MgPb<sub>4</sub>SnS<sub>6</sub>(110) surface [#10], 7.2 Å slab
functional: DFT (PBEsol)
VBM depth below vacuum: 5.10 eV